- Al(CH₃)₃Cl* + RuCl(CO)₃* → Ru(CH₃)Cl(CO)₃* + Al(CH₃)₂Cl* on RuAl(110) (Al/Ru termination): harmonic transition-state theory on optB88-vdW//rev-vdW-DF2 (remark: the same calculation in rev-vdW-DF2 missed its lab check on barriers; the barrier may be far too high, as the path may not begin at the reactant's lowest pose; only an estimate, as no saddle converged) log10 of the forward rate coefficient in s⁻¹ per surface site at 200 °C, for unit coverages of the reactants 2.6, log10 of the forward rate coefficient in s⁻¹ per surface site at 300 °C, for unit coverages of the reactants 4.5, log10 of the forward rate coefficient in s⁻¹ per surface site at 400 °C, for unit coverages of the reactants 5.9, log10 of the reverse rate constant in s⁻¹ at 300 °C, per site at unit coverages -2.7